DFT results

Crystal & Space group & Theory & Volume [Å³/atom] \\
\hline
HfTi2Nb3CN5 & Cm, no. 8 & PBEsol & 10.4 \\